At the DD-PBE0 on HSE06 geometries level, C<sub>O</sub> in ZnO (charge 0, spin 1, about C1 symmetry, nucleus: Zn with 3 O at 1.96 to 2.01 Å and 1 C at 2.01 Å, 2.01 Å from the atom with the most spin) shows a quadrupole coupling eQVzz/h of ⁶⁷Zn of 5.95 MHz and a net spin on the atom (in its Voronoi cell) of 0.090 electrons.
At the DD-PBE0 on HSE06 geometries level, F<sub>i</sub> in InGaZnO<sub>4</sub> (No. 10) (Ga and Zn ordered in rows, charge +2, spin 3/2, about Cs symmetry, nucleus: Zn with 5 O at 1.95 to 2.24 Å, 4.98 Å from the atom with the most spin, mean of 2 alike) shows a quadrupole coupling eQVzz/h of ⁶⁷Zn of -7.40 MHz and a net spin on the atom (in its Voronoi cell) of 0.002 electrons.